Computed values

We ran WC on Ag (uniaxial strain ∥ [111]: +0.8%) and found that its density of states within about 0.2 eV of the Fermi level is 0.270 states/eV per atom, its mean Fermi velocity is 14.01 10⁵ m/s, its Drude plasma energy (mean over directions) is 9.039 eV, its Drude plasma energy (in the basal plane) is 9.049 eV, its Drude plasma energy (along c) is 9.020 eV and its resistivity times mean free path, ρλ (mean over directions) is 8.575 10⁻¹⁶ Ω m². In the lab, unstrained Ag (Fm-3m) shows a plasma energy of 9.02 eV (Drude fit to optical data), a plasma energy of 9.2 eV (optical constants) and a plasma energy of 9 eV (approximate, Drude plasma energy). We ran mBEEF on Li2 Mg1 Se4 Sn1 in P2/m and found that its formation energy is -0.95 eV per atom. We ran r²SCAN on Al1 Ga2 In3 Sb6 in C222 and found that its volume is 32.0 Å³ per atom. When In2 K1 Pb1 Rb1 Sn1 in Imm2 is calculated with r²SCAN+rVV10, the volume is 34.5 Å³ per atom. We ran SevenNet-0+D3(BJ) (machine-learned potential) on MgCd3S2Se2 in Pm and found that its volume is 26.2 Å³ per atom. We ran GGA-PBEsol on Al1 Cd1 Ti6 Zn4 in C2/m and found that its energy of mixing from Ti3Zn2Cd and Ti3Zn2Al in the Cmmm structure is -0.235 meV/atom, its Poisson's ratio (Hill average) is 0.332, its longitudinal speed of sound in a polycrystal is 5.367 km/s, its transverse speed of sound in a polycrystal is 2.693 km/s and its elastic Debye temperature is 360.8 K. We ran r²SCAN on As1 Nb2 P1 in Pc (sheared by +1.8% between the [100] and [010] axes) and found that its mean distance to the nearest neighbour is 2.566 Å, its shortest distance from Nb to its first shell of neighbours is 2.554 Å and its longest distance from Nb to its first shell of neighbours is 2.611 Å. When C2 S1 Si1 V4 in P-6m2 is calculated with HSE, the formation energy is -0.74 eV per atom.